beta-cobalt pyrophosphate(110), slab thickness = 15.0 Å
functional: LDA+U
remark: doubtful: it includes the strain energy of another functional's geometry
surface energy: 0.83 J/m2

ZrNb$_{4}$VN$_{6}$ (space group R3, rhombohedral)
functional: r²SCAN
density of states within about 0.4 eV of the Fermi level: 0.313 states/eV per atom

BaLa$_{3}$(110) (space group P4/mmm, tetragonal), slab thickness = 13.1 Å
functional: GGA-PBEsol
surface energy: 0.65 J/m2

Ga$_{2}$AlPAs$_{2}$ (space group Imm2, orthorhombic)
functional: WC+SOC
mean electron effective mass: 0.09 m_e

LaRhGa6 (space group P4/mmm), neutral Rh vacancy, 32-atom cell, from the pure elements
functional: HSE
remark: doubtful: it includes the strain energy of another functional's geometry
formation energy: 2.89 eV

ZrTi$_{2}$WN$_{2}$(010) (space group Amm2, orthorhombic), slab thickness = 3.5 Å
functional: LDA
remark: doubtful: it includes the strain energy of another functional's geometry
surface energy: 2.68 J/m2

Ru$_{4}$IrRh$_{3}$Co$_{2}$ (space group C2, monoclinic)
functional: GGA-PBEsol
density: 13.20 g/cm³
mean distance to the nearest neighbour: 2.531 Å
lattice constant a: 4.550 Å
lattice constant b: 13.14 Å
lattice constant c: 4.551 Å
β of the conventional cell: 109.0 °

BaZrAs$_{2}$O$_{8}$ (space group C2/m, monoclinic), Ge substituting for As, substituted fraction x = 1/8
functional: HSE
remark: doubtful: two programs disagree under PBEsol
substitution energy: 1.28 eV